Calculated properties

binary-encounter-Bethe (BEB) theory on G0W0 levels//ωB97X-D3(BJ) run on gaseous In(CF3)3, name: tris(trifluoromethyl)indium (remark: not checked against measurements) finished: electron energy E_max at peak ionization cross section = 116 eV
binary-encounter-Bethe (BEB) theory on G0W0 levels//ωB97X-D3(BJ) run on gaseous InBr3(thf), name: tribromo(tetrahydrofuran)indium (remark: not checked against measurements) finished: electron energy E_max at peak ionization cross section = 70 eV
binary-encounter-Bethe (BEB) theory on G0W0 levels//ωB97X-D3(BJ) run on gaseous PMe2(NHMe), name: dimethyl(methylamino)phosphine (remark: not checked against measurements) finished: electron energy E_max at peak ionization cross section = 69 eV
binary-encounter-Bethe (BEB) theory on G0W0 levels//ωB97X-D3(BJ) run on gaseous GaMe3(PH3), name: trimethyl(phosphine)gallium (remark: not checked against measurements) finished: electron energy E_max at peak ionization cross section = 68 eV
binary-encounter-Bethe (BEB) theory on G0W0 levels//ωB97X-D3(BJ) run on gaseous OPh, name: phenoxyl radical (remark: not checked against measurements) finished: electron energy E_max at peak ionization cross section = 78 eV
binary-encounter-Bethe (BEB) theory on G0W0 levels//ωB97X-D3(BJ) run on gaseous Te(SiH3), name: (silyl)tellurium (remark: not checked against measurements) finished: electron energy E_max at peak ionization cross section = 52 eV
binary-encounter-Bethe (BEB) theory on G0W0 levels//ωB97X-D3(BJ) run on gaseous GaCl(OH), name: chloro(hydroxo)gallium (remark: not checked against measurements) finished: electron energy E_max at peak ionization cross section = 78 eV
binary-encounter-Bethe (BEB) theory on G0W0 levels//ωB97X-D3(BJ) run on gaseous GaMe2(OtBu), name: (tert-butoxo)dimethylgallium (remark: not checked against measurements) finished: electron energy E_max at peak ionization cross section = 76 eV
binary-encounter-Bethe (BEB) theory on G0W0 levels//ωB97X-D3(BJ) run on gaseous GeMe2(NH2)2, name: diaminodimethylgermane (remark: not checked against measurements) finished: electron energy E_max at peak ionization cross section = 71 eV
binary-encounter-Bethe (BEB) theory on G0W0 levels//ωB97X-D3(BJ) run on gaseous BiMe2, name: dimethylbismuth (remark: not checked against measurements) finished: electron energy E_max at peak ionization cross section = 60 eV
binary-encounter-Bethe (BEB) theory on Hartree-Fock orbitals with an ωB97M-V threshold run on gaseous MgCp(OtBu), name: (tert-butoxo)(cyclopentadienyl)magnesium (remark: not checked against measurements) finished: electron energy E_max at peak ionization cross section = 74 eV
binary-encounter-Bethe (BEB) theory on G0W0 levels//ωB97X-D3(BJ) run on gaseous CO(OH)2, name: carbonic acid (remark: not checked against measurements) finished: electron energy E_max at peak ionization cross section = 98 eV
binary-encounter-Bethe (BEB) theory on G0W0 levels//ωB97X-D3(BJ) run on gaseous InMe3(NMe3), name: trimethyl(trimethylamine)indium (remark: not checked against measurements) finished: electron energy E_max at peak ionization cross section = 73 eV